Computed values

We ran r2SCAN+rVV10 on MoIn26P26Cl (R3m) and found that its largest atomic magnetic moment is 2.34 μ_B, its μ_0M_s is 0.00 T, its abs((N_↑ − N_↓)/(N_↑ + N_↓)) at E_F is 0.00 % and its energy change from FM to the most stable non-FM ordering is -35 meV per magnetic atom.
We ran r2SCAN+U on Cr2MoO6 (#60) (remark: the magnetic order is undecided) and found that its largest atomic magnetic moment is 2.41 μ_B, its μ_0M_s is 0.76 T and its energy change from FM to the most stable non-FM ordering is 1 meV per magnetic atom.